DFT results

r2SCAN+SOC predicts that OsSi4P4 in P1 (remark: doubtful: it includes the strain energy of another functional's geometry) has a formation enthalpy of -0.37 eV atom⁻¹.
HSE06 gives CaAl2Si2-type BaMg2As2 in P-3m1 (remark: doubtful: it includes the strain energy of another functional's geometry) a formation enthalpy of -1.11 eV atom⁻¹.
r2SCAN predicts that LaIr3Pt2 in P6/mmm has a formation enthalpy of -0.56 eV atom⁻¹.
PET-OMat-S (machine-learned potential) predicts that Ba4PtPd in C2/m has a formation enthalpy of -0.52 eV atom⁻¹.
MS2 predicts that Ti2AlRh in P4/mmm (remark: doubtful: it includes the strain energy of another functional's geometry) has a formation enthalpy of -0.56 eV atom⁻¹.
r2SCAN+D3(BJ) predicts that Na3TaSe3S in Cm has a formation enthalpy of -1.17 eV atom⁻¹.
MACE-MPA-0 (machine-learned potential) predicts that SnHg2ZnTe4 in Pmm2 has a formation enthalpy of -0.21 eV atom⁻¹.
r2SCAN predicts that LiYSe2 in I41/amd has a formation enthalpy of -1.97 eV atom⁻¹.
LDA gives HfGeO4 in C2221 (remark: doubtful: it includes the strain energy of another functional's geometry) a formation enthalpy of -2.61 eV atom⁻¹.
PBEsol predicts that Ca4N2HCl in R-3m has a formation enthalpy of -1.27 eV atom⁻¹.
HSE06 predicts that RhPtZnSn in Pmmm has a formation enthalpy of -0.62 eV atom⁻¹.
PET-OMat-S (machine-learned potential) predicts that Sn3As2Se6 in P-3 has a formation enthalpy of -0.25 eV atom⁻¹.
optB88-vdW predicts that Ba2ZrPdO6 in Fm-3m has a formation enthalpy of -2.75 eV atom⁻¹.
LDA gives RbK2TaSe4 in I-42m (remark: doubtful: it includes the strain energy of another functional's geometry) a formation enthalpy of -1.02 eV atom⁻¹.
LDA gives AuAlS2 in I-42d a formation enthalpy of -0.70 eV atom⁻¹.
r2SCAN predicts that LuTi2InC in P4/mmm has a formation enthalpy of -0.61 eV atom⁻¹.